crystal & system & theory & attractive force drawing SiHO back to the surface after 7.86 fs [eV/Å] & attractive force drawing SiHO back to the surface after 16.75 fs [eV/Å] & attractive force drawing SiHO back to the surface after 28.75 fs [eV/Å] & attractive force drawing SiHO back to the surface after 43.75 fs [eV/Å] & attractive force drawing SiHO back to the surface after 63.25 fs [eV/Å] & attractive force drawing SiHO back to the surface after 88.75 fs [eV/Å] \\
\hline
Si$_{0.5}$Ge$_{0.5}$(100) (2×1), H-capped on every dimer atom, with 3.3 nm⁻² of extra O added & recoil ejection of SiHO from the surface, outward-normal kick to the whole SiHO group incl. shared ligands, 1 Si-Ge, 1 Si-O and 1 O-Si bonds to the surface, Si 1.36 Å below the highest atom, 1.22 nm² cell, 0 K, one trajectory, 11.79 eV recoil & r2SCAN molecular dynamics & 7.44 & 6.14 & 3.31 & 2.00 & 1.21 & 0.39 \\